Compound  System  Theory  Remark  Result
an isolated pair of neutral Ar and Nb atoms  lowest electronic state found, head-on collision, by centre-of-mass energy  scalar-relativistic Hartree-Fock  not checked against measurements  distance of closest approach (at 1 eV) 2.340 Å; distance of closest approach (at 3 eV) 2.042 Å; distance of closest approach (at 10 eV) 1.719 Å; distance of closest approach (at 30 eV) 1.408 Å; distance of closest approach (at 100 eV) 1.073 Å; distance of closest approach (at 300 eV) 0.812 Å
surface reaction CHCHCCHCH_ads → CHCHC_ads + C2H2_ads on NiSi2(111), Si termination  -  r2SCAN+rVV10//rev-vdW-DF2  not checked against measurements  reaction energy (each species adsorbed separately) 1.05 eV
gas-phase ligand exchange Pt(MeCp)(CH3)3 + SiH2Cl2 → PtH(MeCp)(CH3)2 + SiHCl2CH3  -  PBE0-D3(BJ)//ωB97X-D3(BJ)  not checked against measurements  reaction enthalpy at 298 K -75.0 kJ/mol
WOCl4* + SiH3* → WOCl3* + SiH3Cl* on W(110)  -  rev-vdW-DF2  this method missed its lab check  activation barrier from the separately adsorbed reactants 0.69 eV